Relaxed structures from a DFT study of Li on Zn's site at the Zn core of the 30° Shockley partial in ZnS (F-43m)

They can include metastable forms and reference structures, such as a clean host or a free molecule. Learned potentials proposed many of the starting structures, and made any amorphous part.

The defect in the perfect supercell (LiS288Zn287, charge +1), relaxed in r2SCAN:
576
Lattice="19.8046 -18.672 0 19.8046 18.672 0 0 0 15.2456" pbc="T T T"
S 19.806 -16.339 0
Zn 22.006 -15.562 0
S 15.404 -13.227 -0.001
S 22.005 -13.228 0.001
Zn 17.605 -12.45 0
Zn 24.206 -12.449 0.001
S 11.003 -10.116 -0.001
S 17.603 -10.115 0
S 24.203 -10.117 0.002
Zn 13.204 -9.338 0
Zn 19.805 -9.338 0.001
S 13.203 -7.003 0
S 19.803 -7.003 0.001
S 26.391 -7.004 0.009
Zn 8.803 -6.226 0
Zn 15.404 -6.225 0.001
Zn 22.005 -6.226 0.001
S 8.804 -3.891 0
S 15.404 -3.89 0
S 22.006 -3.891 0
S 28.611 -3.896 0.001
Zn 4.402 -3.114 -0.001
Zn 11.003 -3.113 0.001
Zn 17.605 -3.113 0.001
S 4.403 -0.78 0
S 11.004 -0.778 0.001
S 17.605 -0.778 0.001
S 24.207 -0.781 -0.001
S 30.805 -0.771 0.004
S 37.413 -0.779 -0.002
Zn 0.002 -0.003 -0.001
Zn 6.603 -0.001 0.001
Zn 13.203 0.001 0.001
Zn 19.806 0 0
S 6.603 2.332 0.001
S 13.203 2.335 0.001
S 19.804 2.334 0
S 26.407 2.33 -0.002
S 33.009 2.334 -0.001
Zn 8.803 3.113 0.002
Zn 15.403 3.115 0.001
Zn 22.005 3.111 -0.001
Zn 35.21 3.109 -0.001
S 8.803 5.445 0.001
S 15.402 5.447 0
S 22.005 5.445 -0.001
S 28.607 5.444 -0.001
Zn 11.002 6.236 0.001
Zn 17.6 6.23 0
Zn 24.205 6.222 -0.001
Zn 30.808 6.22 -0.001
S 17.601 8.562 -0.001
S 24.206 8.556 -0.001
Zn 19.799 9.339 -0.001
Zn 26.405 9.334 -0.001
Zn 13.206 9.371 0.012
S 13.22 11.662 0.024
S 26.408 11.668 -0.001
Zn 15.375 12.432 0.009
S 22.008 14.781 -0.001
Zn 18.705 -15.563 1.905
S 18.704 -13.228 1.906
S 25.307 -13.226 1.906
Zn 14.304 -12.451 1.906
Zn 20.905 -12.45 1.907
S 14.303 -10.116 1.905
S 20.903 -10.116 1.907
S 27.508 -10.112 1.905
Zn 9.902 -9.339 1.905
Zn 16.504 -9.338 1.907
Zn 23.105 -9.338 1.907
S 9.904 -7.004 1.905
S 16.503 -7.003 1.906
S 23.098 -7.004 1.91
S 29.708 -6.997 1.903
Zn 12.103 -6.226 1.906
Zn 18.704 -6.225 1.907
Zn 25.3 -6.227 1.909
Zn 31.931 -6.244 1.883
S 5.504 -3.892 1.905
S 12.104 -3.891 1.906
S 18.704 -3.89 1.906
S 25.305 -3.891 1.907
S 31.905 -3.894 1.902
Zn 7.703 -3.114 1.906
Zn 14.304 -3.112 1.906
Zn 20.906 -3.114 1.906
Zn 27.512 -3.122 1.898
Zn 34.103 -3.124 1.894
S 1.103 -0.778 1.905
S 7.704 -0.78 1.906
S 14.304 -0.777 1.906
S 20.905 -0.779 1.905
S 27.506 -0.782 1.905
S 34.108 -0.782 1.901
Zn 3.303 -0.001 1.906
Zn 9.903 -0.001 1.907
Zn 16.504 0 1.906
Zn 23.107 -0.003 1.904
Zn 29.706 -0.004 1.906
Zn 36.307 -0.006 1.902
S 3.303 2.333 1.906
S 9.903 2.333 1.907
S 16.504 2.334 1.906
S 23.105 2.332 1.905
S 29.707 2.334 1.905
S 36.309 2.332 1.904
Zn 5.503 3.112 1.906
Zn 12.102 3.114 1.907
Zn 18.704 3.114 1.906
Zn 25.306 3.108 1.904
Zn 31.908 3.107 1.904
S 12.102 5.446 1.907
S 18.703 5.447 1.905
S 25.306 5.443 1.904
S 31.908 5.444 1.905
Zn 7.704 6.228 1.905
Zn 14.304 6.222 1.91
Zn 20.903 6.225 1.905
Zn 27.506 6.221 1.905
S 14.307 8.547 1.913
S 20.904 8.558 1.904
S 27.507 8.555 1.904
Zn 9.908 9.345 1.897
Zn 16.498 9.341 1.907
Zn 23.104 9.335 1.904
S 16.519 11.671 1.911
S 23.108 11.669 1.904
Zn 18.709 12.448 1.907
Zn 25.307 12.446 1.905
S 18.708 14.783 1.904
Zn 20.906 15.559 1.904
S 19.806 -16.339 3.811
Zn 22.006 -15.561 3.811
S 15.404 -13.228 3.811
S 22.006 -13.227 3.812
Zn 17.605 -12.45 3.812
Zn 24.207 -12.448 3.812
S 11.003 -10.116 3.811
S 17.603 -10.115 3.812
S 24.207 -10.114 3.812
Zn 13.203 -9.338 3.811
Zn 19.805 -9.338 3.813
Zn 26.409 -9.336 3.811
S 13.203 -7.003 3.811
S 19.801 -7.003 3.813
S 26.405 -7.002 3.813
Zn 8.803 -6.226 3.811
Zn 15.403 -6.225 3.812
Zn 22.002 -6.225 3.814
Zn 28.612 -6.229 3.804
S 8.804 -3.892 3.811
S 15.404 -3.89 3.812
S 22.004 -3.89 3.812
S 28.607 -3.891 3.81
S 35.208 -3.892 3.808
Zn 4.402 -3.113 3.811
Zn 11.003 -3.113 3.812
Zn 17.605 -3.113 3.812
Zn 24.207 -3.115 3.811
Zn 30.811 -3.121 3.802
S 4.404 -0.779 3.811
S 11.004 -0.779 3.812
S 17.604 -0.778 3.812
S 24.205 -0.779 3.811
S 30.808 -0.781 3.809
S 37.409 -0.78 3.809
Zn 0 -0.003 3.81
Zn 6.603 0 3.812
Zn 13.203 0.001 3.812
Zn 19.805 0 3.811
Zn 26.407 -0.005 3.809
Zn 33.009 -0.008 3.807
S 6.603 2.334 3.812
S 13.203 2.334 3.813
S 19.804 2.334 3.811
S 26.406 2.331 3.81
S 33.008 2.33 3.809
Zn 8.803 3.114 3.812
Zn 15.404 3.11 3.814
Zn 22.005 3.111 3.81
Zn 28.606 3.108 3.811
Zn 35.209 3.108 3.81
S 8.803 5.447 3.812
S 15.405 5.442 3.815
S 22.005 5.445 3.81
S 28.607 5.444 3.81
Zn 11.003 6.23 3.812
Zn 17.603 6.225 3.812
Zn 24.205 6.222 3.81
Zn 30.807 6.22 3.811
S 11.003 8.562 3.811
S 17.606 8.558 3.812
S 24.206 8.556 3.81
Zn 13.207 9.339 3.81
Zn 19.804 9.336 3.811
Zn 26.406 9.334 3.81
S 13.204 11.67 3.821
S 19.812 11.67 3.813
S 26.409 11.668 3.81
Zn 15.402 12.443 3.807
Zn 22.009 12.447 3.811
S 22.008 14.781 3.81
Zn 17.602 15.556 3.808
Zn 18.705 -15.562 5.716
S 18.705 -13.227 5.717
S 25.308 -13.226 5.718
Zn 14.304 -12.451 5.716
Zn 20.906 -12.449 5.718
S 14.303 -10.116 5.717
S 20.905 -10.115 5.718
S 27.508 -10.112 5.718
Zn 9.902 -9.339 5.716
Zn 16.504 -9.338 5.718
Zn 23.107 -9.337 5.719
S 9.904 -7.004 5.717
S 16.502 -7.003 5.718
S 23.104 -7.002 5.718
S 29.704 -6.999 5.717
Zn 12.103 -6.226 5.717
Zn 18.702 -6.225 5.718
Zn 25.308 -6.226 5.718
Zn 31.908 -6.226 5.717
S 5.504 -3.891 5.716
S 12.104 -3.891 5.717
S 18.703 -3.89 5.718
S 25.305 -3.891 5.717
S 31.906 -3.889 5.715
Zn 7.703 -3.113 5.717
Zn 14.304 -3.112 5.718
Zn 20.905 -3.112 5.718
Zn 27.509 -3.118 5.716
Zn 34.108 -3.119 5.715
S 1.102 -0.779 5.716
S 7.704 -0.779 5.717
S 14.304 -0.778 5.718
S 20.904 -0.778 5.717
S 27.506 -0.78 5.715
S 34.108 -0.781 5.715
Zn 3.301 -0.001 5.717
Zn 9.903 0.001 5.718
Zn 16.505 -0.002 5.718
Zn 23.105 -0.001 5.717
Zn 29.708 -0.006 5.715
Zn 36.309 -0.004 5.715
S 3.302 2.333 5.717
S 9.903 2.335 5.718
S 16.505 2.332 5.719
S 23.105 2.333 5.716
S 29.707 2.331 5.715
S 36.309 2.332 5.716
Zn 5.502 3.112 5.718
Zn 12.103 3.115 5.718
Zn 18.705 3.112 5.718
Zn 25.305 3.109 5.716
Zn 31.908 3.106 5.715
S 12.103 5.449 5.719
S 18.705 5.446 5.718
S 25.306 5.444 5.716
S 31.908 5.443 5.716
Zn 7.703 6.227 5.719
Zn 14.303 6.226 5.719
Zn 20.905 6.224 5.717
Zn 27.505 6.221 5.716
S 14.305 8.557 5.719
S 20.907 8.557 5.717
S 27.507 8.556 5.716
Zn 9.906 9.339 5.719
Zn 16.503 9.338 5.717
Zn 23.106 9.335 5.716
S 16.508 11.671 5.716
S 23.111 11.668 5.716
Zn 18.705 12.447 5.716
Zn 25.309 12.447 5.716
S 18.705 14.782 5.715
Zn 20.905 15.559 5.716
S 19.806 -16.339 7.622
Zn 22.006 -15.561 7.623
S 15.404 -13.228 7.622
S 22.006 -13.226 7.623
Zn 17.605 -12.45 7.622
Zn 24.208 -12.448 7.624
S 11.003 -10.116 7.622
S 17.604 -10.115 7.623
S 24.207 -10.114 7.624
Zn 13.203 -9.338 7.622
Zn 19.805 -9.337 7.623
Zn 26.41 -9.335 7.627
S 13.203 -7.003 7.623
S 19.802 -7.003 7.623
S 26.406 -7.001 7.623
Zn 8.803 -6.226 7.623
Zn 15.403 -6.225 7.624
Zn 22.003 -6.225 7.622
Zn 28.612 -6.228 7.631
S 8.804 -3.891 7.622
S 15.404 -3.89 7.624
S 22.004 -3.89 7.623
S 28.607 -3.89 7.621
S 35.208 -3.891 7.622
Zn 4.403 -3.112 7.622
Zn 11.004 -3.112 7.623
Zn 17.605 -3.112 7.624
Zn 24.207 -3.114 7.623
Zn 30.811 -3.12 7.628
S 4.404 -0.779 7.622
S 11.004 -0.778 7.623
S 17.605 -0.778 7.625
S 24.205 -0.779 7.622
S 30.807 -0.78 7.619
S 37.41 -0.779 7.621
Zn 0 -0.002 7.622
Zn 6.603 0 7.623
Zn 13.203 0.001 7.624
Zn 19.805 0 7.624
Zn 26.407 -0.005 7.622
Zn 33.009 -0.007 7.623
S 6.604 2.334 7.623
S 13.203 2.335 7.624
S 19.804 2.334 7.624
S 26.406 2.332 7.621
S 33.009 2.331 7.621
Zn 8.803 3.115 7.624
Zn 15.404 3.111 7.624
Zn 22.005 3.111 7.623
Zn 28.606 3.109 7.62
Zn 35.209 3.108 7.622
S 8.803 5.448 7.625
S 15.405 5.444 7.623
S 22.005 5.445 7.623
S 28.607 5.444 7.621
Zn 11.003 6.231 7.626
Zn 17.604 6.226 7.624
Zn 24.205 6.222 7.623
Zn 30.808 6.221 7.621
S 11.003 8.563 7.626
S 17.606 8.558 7.622
S 24.207 8.556 7.622
Zn 13.206 9.341 7.627
Zn 19.805 9.337 7.622
Zn 26.406 9.334 7.622
S 13.204 11.671 7.613
S 19.813 11.67 7.619
S 26.409 11.668 7.622
Zn 15.402 12.444 7.625
Zn 22.01 12.448 7.621
S 22.009 14.782 7.621
Zn 17.602 15.556 7.623
Zn 18.706 -15.562 9.528
S 18.705 -13.227 9.528
S 25.308 -13.226 9.53
Zn 14.304 -12.45 9.527
Zn 20.906 -12.449 9.529
S 14.303 -10.115 9.528
S 20.904 -10.115 9.529
S 27.509 -10.111 9.532
Zn 9.902 -9.338 9.528
Zn 16.505 -9.337 9.529
Zn 23.106 -9.337 9.53
Zn 29.713 -9.325 9.541
S 9.904 -7.004 9.528
S 16.503 -7.002 9.529
S 23.099 -7.003 9.527
S 29.708 -6.995 9.531
Zn 12.103 -6.225 9.529
Zn 18.705 -6.225 9.53
Zn 25.301 -6.227 9.528
S 5.504 -3.891 9.527
S 12.104 -3.89 9.529
S 18.705 -3.89 9.529
S 25.306 -3.891 9.527
S 31.905 -3.892 9.528
Zn 7.703 -3.113 9.528
Zn 14.304 -3.112 9.529
Zn 20.907 -3.113 9.53
Zn 27.513 -3.12 9.535
Zn 34.103 -3.123 9.536
S 1.104 -0.778 9.527
S 7.704 -0.779 9.528
S 14.304 -0.777 9.53
S 20.905 -0.778 9.529
S 27.506 -0.781 9.525
S 34.108 -0.781 9.528
Zn 3.303 0 9.528
Zn 9.903 0 9.529
Zn 16.505 0.001 9.53
Zn 23.107 -0.003 9.53
Zn 29.706 -0.002 9.524
Zn 36.307 -0.005 9.529
S 3.303 2.334 9.528
S 9.903 2.334 9.529
S 16.504 2.335 9.531
S 23.106 2.332 9.528
S 29.707 2.335 9.525
S 36.31 2.332 9.527
Zn 5.503 3.113 9.529
Zn 12.102 3.115 9.53
Zn 18.704 3.114 9.53
Zn 25.307 3.108 9.528
Zn 31.909 3.108 9.527
S 12.102 5.448 9.531
S 18.703 5.448 9.53
S 25.306 5.443 9.528
S 31.908 5.445 9.527
Zn 7.704 6.229 9.532
Zn 14.303 6.224 9.529
Zn 20.904 6.225 9.529
Zn 27.506 6.221 9.527
S 14.307 8.55 9.525
S 20.905 8.559 9.529
S 27.507 8.556 9.528
Zn 16.499 9.341 9.528
Zn 23.104 9.335 9.528
S 16.52 11.672 9.52
S 23.108 11.669 9.528
Zn 18.71 12.448 9.525
Zn 25.307 12.447 9.528
S 18.709 14.784 9.527
Zn 20.907 15.56 9.527
Zn 31.931 -6.241 9.55
S 19.807 -16.339 11.433
Zn 22.007 -15.562 11.434
S 15.404 -13.226 11.433
S 22.005 -13.227 11.434
Zn 17.606 -12.45 11.434
Zn 24.206 -12.449 11.435
S 11.003 -10.116 11.434
S 17.604 -10.114 11.434
S 24.203 -10.116 11.435
Zn 13.204 -9.338 11.434
Zn 19.805 -9.337 11.435
Zn 26.407 -9.334 11.44
S 13.204 -7.003 11.434
S 19.803 -7.003 11.435
S 26.392 -7.003 11.427
Zn 8.803 -6.226 11.434
Zn 15.404 -6.225 11.435
Zn 22.006 -6.226 11.436
S 8.804 -3.891 11.434
S 15.404 -3.889 11.435
S 22.006 -3.891 11.435
S 28.611 -3.894 11.43
S 35.212 -3.891 11.436
Zn 4.403 -3.113 11.433
Zn 11.003 -3.112 11.435
Zn 17.605 -3.112 11.435
Zn 24.211 -3.117 11.436
S 4.404 -0.779 11.433
S 11.004 -0.778 11.435
S 17.605 -0.778 11.435
S 24.208 -0.781 11.434
S 30.805 -0.769 11.425
S 37.413 -0.778 11.432
Zn 0.002 -0.002 11.433
Zn 6.603 -0.001 11.434
Zn 13.203 0.002 11.435
Zn 19.806 0 11.435
Zn 26.411 -0.007 11.435
Zn 33.007 -0.005 11.436
S 6.603 2.333 11.435
S 13.203 2.336 11.436
S 19.805 2.335 11.435
S 26.407 2.33 11.433
S 33.009 2.335 11.432
Zn 8.803 3.113 11.435
Zn 15.403 3.115 11.437
Zn 22.006 3.111 11.434
Zn 28.608 3.108 11.433
Zn 35.21 3.11 11.433
S 8.803 5.446 11.436
S 15.402 5.448 11.437
S 22.005 5.446 11.434
S 28.607 5.444 11.433
Zn 11.002 6.237 11.438
Zn 17.601 6.231 11.436
Zn 24.205 6.222 11.434
Zn 30.808 6.221 11.433
S 11.005 8.563 11.441
S 17.601 8.562 11.436
S 24.206 8.556 11.434
Zn 19.8 9.339 11.434
Zn 26.406 9.334 11.434
Zn 13.206 9.372 11.429
S 13.221 11.664 11.408
S 19.808 11.672 11.434
S 26.408 11.668 11.433
Zn 15.377 12.434 11.423
Zn 22.006 12.447 11.434
S 22.008 14.782 11.433
Zn 17.598 15.555 11.433
Zn 28.612 -6.243 11.464
Zn 30.825 -3.118 11.459
Zn 18.708 -15.561 13.339
S 18.705 -13.226 13.34
S 25.302 -13.232 13.341
Zn 14.304 -12.45 13.339
Zn 20.907 -12.449 13.34
S 14.303 -10.115 13.34
S 20.904 -10.115 13.341
S 27.497 -10.127 13.341
Zn 9.902 -9.339 13.339
Zn 16.505 -9.337 13.34
Zn 23.106 -9.337 13.341
Zn 29.693 -9.302 13.343
S 9.904 -7.004 13.339
S 16.503 -7.002 13.34
S 23.102 -7.003 13.341
S 29.675 -7.011 13.34
Zn 12.103 -6.225 13.34
Zn 18.705 -6.225 13.341
Zn 25.31 -6.231 13.341
Li 31.905 -6.228 13.342
S 5.504 -3.891 13.339
S 12.104 -3.89 13.34
S 18.705 -3.89 13.341
S 25.31 -3.893 13.34
S 31.909 -3.856 13.338
Zn 7.703 -3.113 13.34
Zn 14.304 -3.112 13.341
Zn 20.907 -3.114 13.341
Zn 27.52 -3.126 13.339
Zn 34.077 -3.116 13.338
S 1.103 -0.779 13.339
S 7.704 -0.779 13.34
S 14.304 -0.777 13.341
S 20.906 -0.779 13.34
S 27.51 -0.783 13.338
S 34.119 -0.768 13.337
Zn 3.302 -0.003 13.34
Zn 9.903 0 13.341
Zn 16.505 0.001 13.341
Zn 23.108 -0.003 13.34
Zn 29.713 -0.007 13.338
Zn 36.314 0 13.338
S 3.301 2.331 13.34
S 9.903 2.334 13.341
S 16.504 2.335 13.341
S 23.106 2.332 13.339
S 29.708 2.333 13.338
S 36.312 2.337 13.339
Zn 5.501 3.108 13.341
Zn 12.102 3.117 13.342
Zn 18.704 3.115 13.341
Zn 25.307 3.108 13.339
Zn 31.909 3.108 13.338
S 12.102 5.449 13.341
S 18.703 5.448 13.34
S 25.306 5.443 13.339
S 31.908 5.445 13.339
Zn 7.698 6.22 13.342
Zn 14.3 6.238 13.342
Zn 20.903 6.225 13.34
Zn 27.506 6.221 13.339
S 14.297 8.563 13.341
S 20.904 8.559 13.339
S 27.507 8.556 13.339
Zn 16.489 9.349 13.34
Zn 23.103 9.335 13.339
S 16.503 11.678 13.339
S 23.108 11.669 13.339
Zn 18.695 12.447 13.339
Zn 25.307 12.446 13.339
S 18.707 14.783 13.338
Zn 20.904 15.558 13.339
Zn 26.406 -9.335 15.243
Zn 28.611 -6.245 15.217
S 35.211 -3.892 15.239
Zn 24.21 -3.118 15.244
Zn 30.823 -3.121 15.218
Zn 26.41 -0.007 15.243
Zn 33.007 -0.006 15.24
Zn 28.607 3.107 15.244
S 11.005 8.561 15.242
S 19.808 11.672 15.243
Zn 22.005 12.447 15.244
Zn 17.597 15.554 15.243
